First-principles data

crystal	space group	theory	enthalpy of formation [eV/atom]
CsLiI2	P4/nmm	rev-vdW-DF2	-1.68
Cs2BaZn2S4	C2/m	PET-OMat-S (machine-learned potential)	-1.23